compound & space group & case & functional & remark & result \\
\hline
gaseous WCl5(OtBu) & - & name: (tert-butoxo)pentachlorotungsten & G0W0@ωB97X-D3(BJ)//ωB97X-D3(BJ) & not checked against measurements & E_B of occupied level 19 (numbered from the HOMO, degenerate levels grouped) 24.6 eV; E_B of occupied level 20 (numbered from the HOMO, degenerate levels grouped) 25.6 eV; E_B of occupied level 21 (numbered from the HOMO, degenerate levels grouped) 25.7 eV; E_B of occupied level 22 (numbered from the HOMO, degenerate levels grouped) 32.0 eV \\
3C-silicon carbide & No. 216 & B_C defect, spin-polarized, total moment 2 μB at charge state +1 and 1 μB at charge state 0 & HSE & - & configuration-coordinate difference ΔQ between the q = +1 and q = 0 equilibrium geometries 0.80 amu^½ Å; maximum ionic displacement between the +1 and 0 charge states 0.08 Å \\
amorphous gallium-zinc oxide (1:5 Ga:Zn) & - & O atom (bonded to 4 Zn; 2.80 Å from the defect) at interstitial H (charge +1; as a hydroxyl; nearest metals Zn at 2.4 Å, Zn at 2.5 Å, Zn at 2.6 Å, Zn at 2.8 Å and Zn at 2.8 Å) & HSE06 on r²SCAN geometries & such values missed their lab check; a learned potential made the glass & ¹⁷O quadrupolar coupling constant C_Q 2.05 MHz \\
amorphous indium-zinc oxide (1:2 In:Zn) & - & Zn atom (bonded to 4 O; 3.37 Å from the defect) at an O vacancy holding one H (charge -1; as H on metal; the missing O was bonded to 3 In and 1 Zn; nearest metals In at 2.2 Å, In at 2.2 Å, Zn at 2.3 Å, In at 2.3 Å and In at 3.1 Å) & r²SCAN & such values missed their lab check; a learned potential made the glass; it may ionize in a larger cell; metals trap two of the electrons, and in HSE06 such forms are almost never as stable as charge +1 & ⁶⁷Zn quadrupole coupling C_Q (eQV_zz/h) 25.4 MHz; asymmetry parameter of the nuclear quadrupole interaction 0.46 \\
diamond (carbon) & - & Ti_C defect, charge +1, spin 1/2, about C1 symmetry, nucleus: C with 4 C at 1.52 to 1.55 Å, 3.86 Å from the atom with the most spin, the higher in isotropic coupling's size of 2 such & DD-PBE0 on HSE06 geometries & - & isotropic ¹³C hyperfine coupling constant 13.8 MHz; axial component b of the carbon-13 hyperfine tensor (A∥ = a + 2b) 4.37 MHz; N↑ − N↓ in the atom's Voronoi cell 0.030 electrons \\
HO₂⁻ oxidation of the Si-Si bond in Si(OH)₃-Si(SiH₃)(GeH₃)₂, a cluster model of SiGe, in water & - & microsolvated by 3 additional H2O, c(etchant) = 1 mol/L, oxidation in multiple steps & ωB97M-V/C-PCM//B3LYP-D4 & this method missed its lab check & Gibbs energy change ΔG for forming the prereaction complex from the separated reactants at 25 °C -18.7 kJ mol⁻¹; G_rel of the Si–O bond-forming, H-transfer transition state TS1 (25 °C, zero at separated reactants) 15.0 kJ mol⁻¹; Gibbs free energy of the intermediate (adduct) relative to the separated reactants at 25 °C -9.6 kJ mol⁻¹; second transition-state free energy at 25 °C for silicon–oxygen bond formation with hydrogen transfer and cleavage of the Si–Si and O–O bonds, referenced to infinitely separated reactants 12.6 kJ mol⁻¹; relative Gibbs energy of the post-reaction complex (25 °C, separated reactants as zero) -533.6 kJ mol⁻¹ \\
the reaction Mo((CH3)3CN)2(N(CH3)2)2* → Mo((CH3)3CN)(N(CH3)2)2* + (CH3)3CN* on Mo(321) precovered with 9.0 NH per nm² & - & 1.67 nm² cell & RPBE//rev-vdW-DF2 & the barrier may be far too high, as the path may not begin at the reactant's lowest pose; the layer rearranges into a higher form than its reference, and a lower one may exist; the search may have missed a lower arrangement of the layer; DFT didn't follow the whole path & E_TS relative to the gas-phase reactant 4.04 eV \\
a-Si₃N₄ surface model with 4.3 NH₂ sites and 4.3 NH sites per nm² & - & etch step (*N)2SiF2 + HF(g) → (*N)SiF3 + *NH (HF breaking the Si-N back bond, with a neighbouring group of the surface as the proton's relay; once the site has reacted with 1 HF), central Si with r(Si–F) = 1.59, 1.61 Å and r(Si–N) = 1.73, 1.75 Å before reaction, scissile bond 1.73 Å, A_cell = 1.16 nm² & RPBE//r²SCAN+rVV10 & not checked against measurements; one patch of a glass that a learned potential made; one site of one small amorphous model; other bonds change too; the surface is metastable, as it has a lower form & reaction energy from separated reactants to product at the most favorable site found -1.12 eV \\